Calculations on FeNb2O6 [C2/m] with PBEsol yield a Θ_D (elastic) of 442.2 K.

With SCAN+rVV10, we obtain for lanthanum incorporated on the barium sublattice (10-fold site) in Ba3 O5 V1 [No. 140] (1 in 12) a net spin magnetic moment per cell of 5 μB and a highest spin magnetic moment among all atomic sites of 1.135 μB.

With mBEEF, we obtain for neutral antisite silver on the barium sublattice in Ag1 Ba1 O2 [No. 123] (32-atom cell, from the pure elements) (remark: doubtful: it includes the strain energy of another functional's geometry) an energy of formation of 6.87 eV.

Calculations on a neutral Ir vacancy (next to 8 Al, 2 Co and 4 Ir) in IrRhCoAl3 [Pmm2] (48-atom cell, from the pure elements) with PBEsol yield an energy of formation of 1.51 eV.

With LDA, we obtain for arsenic incorporated on the phosphorus sublattice in Ag1 Cu1 P1 S4 [No. 82] (1 in 5) an electronic DOS in a window of about ±0.4 eV centered on the Fermi energy of 0.568 states/eV per atom.

Calculations on the (100) face of Mg3 Se4 Sn1 [No. 121] (6.1 Å film) with MS0 yield an electron affinity χ of 4.12 eV.

With PBEsol, we obtain for Ir1 Nb2 Pd1 [No. 123] a Θ_D (elastic) of 377.6 K.

With HSE12s, we obtain for Cl6 Cs2 Se1 [No. 225] a calculated E_g of 3.52 eV.

Calculations on the (100) surface of Sr4Bi2O [I4mm] (5.0 Å film) with HSE06 yield a calculated E_g of 0.92 eV.

Calculations on the (110) surface of pyrite-type MgTe2 [Pa-3] (12.4 Å film) with r2SCAN yield a ⟨d_NN⟩ of 2.809 Å, a z_max − z_min of the slab's atomic positions of 12.48 Å and a shortest interatomic contact of 2.759 Å.

Calculations on Ca substituting for Nb in Nb3Al2C [P4132] (1 in 12) with r2SCAN yield an energy of substitution of 2.71 eV.

With r²SCAN+D4, we obtain for the (100) face of Cu2 O1 [No. 63] (7.4 Å film) an electron affinity χ of 4.18 eV. Experimentally, Cu2 O1 (cuprite, Pn-3m) has an electron affinity of 3.1 eV (300 K, approximate).

With PET-OMat-S (machine-learned potential), we obtain for Hf1 Ni2 Ti1 [No. 166] a wavenumber of the lowest-lying optical phonon at the Brillouin zone centre (negative if imaginary) of 133.4 cm^-1.

With rVV10, we obtain for S1 V2 [No. 129] an electronic DOS in a window of about ±0.4 eV centered on the Fermi energy of 0.797 states/eV per atom.

Calculations on the (001) surface of Mg2La2Sb2N [I4/mmm] (8.0 Å film) with r2SCAN yield an E_vac − E_F of 1.71 eV.

With PET-OMat-S (machine-learned potential), we obtain for Sc4NS [C2/m] a bulk modulus B_0 of 75 GPa.

With r2SCAN, we obtain for indium incorporated on the cadmium sublattice in As1 Cd1 Sb1 Sn1 [No. 160] (1 in 7) (remark: doubtful) an energy of substitution of -0.05 eV.

With HISS, we obtain for the (010) face of Ca5 S6 Sr1 [No. 12] (12.1 Å film) a calculated E_g of 3.54 eV.

Calculations on Mn4CoCu7Al4 [P-43m] with PBEsol yield an electronic DOS in a window of about ±0.4 eV centered on the Fermi energy of 0.460 states/eV per atom, a spin polarisation near the Fermi level of -22.84 %, a highest spin magnetic moment among all atomic sites of 3.205 μB and a mixing energy relative to MnCo₂Al and MnCu₂Al in the Fm3̄m structure of 10.88 meV/atom.

Calculations on the (010) surface of K2PdS2 [Cmc21] (17.2 Å film) with HSE06 yield a surface formation energy of 0.53 J/m².

Calculations on a (010) thin film of Ag5 Al1 La6 (about 8 Å thick ({110} on the underlying cubic axes), with Zn for the outermost Ag) with PBEsol yield a ⟨d_NN⟩ of 3.140 Å, a vertical distance between the top and bottom atoms of 5.141 Å and a separation between a replacement atom and the closest atom in the rest of the thin film of 3.082 Å.

Calculations on the (100) surface of Pt3Pd7 [C2/m] (20.6 Å film) with PBEsol yield a surface formation energy of 2.20 J/m².

With HSE06, we obtain for silver incorporated on the rhodium sublattice (site 2 of 3) in Rh5 W4 Zn1 [No. 123] (10% Ag) an electronic DOS in a window of about ±0.4 eV centered on the Fermi energy of 0.385 states/eV per atom.

Calculations on Al1 In2 N1 P2 [No. 44] with MACE-MPA-0 (machine-learned potential) yield a ΔH_f of -0.25 eV/atom.

Calculations on the (100) surface of Tc2P3 [C2/m] (5.1 Å film) with HSE06 yield a calculated E_g of 0.00 eV.

Calculations on scandium incorporated on the tin sublattice in O4 Sn2 Ti1 [No. 135] (1 in 8) with PBEsol (remark: doubtful) yield a net spin magnetic moment per cell of 0.269 μB and a highest spin magnetic moment among all atomic sites of 0.074 μB.

Calculations on the (001) surface of RbKS [Pnma] (9.4 Å film) with HSE06 yield an ionization potential (IP) of 3.39 eV.

With r2SCAN, we obtain for neutral antisite tin on the zinc sublattice (4-fold site) in Ag1 Ba2 Sn4 Zn3 [No. 115] (30-atom cell, from the pure elements) an energy of formation of 0.28 eV.

With r2SCAN, we obtain for Br3 Li1 Sn1 [No. 11] a shortest interatomic contact of 2.531 Å.

With r2SCAN, we obtain for Mg substituting for Ni in Cu2NiAsS4 [I-42m] (1 in 4) an electronic DOS in a window of about ±0.4 eV centered on the Fermi energy of 0.445 states/eV per atom.

With SevenNet-l3i5 (machine-learned potential), we obtain for iridium incorporated on the gallium sublattice in MAX-phase Ti₂GaC (1 in 8) an energy of substitution of 0.36 eV.

With SevenNet-l3i5 (machine-learned potential), we obtain for Mg2Pd5Ag2Au3 [C2/m] a mean atomic volume of 16.7 Å3/atom.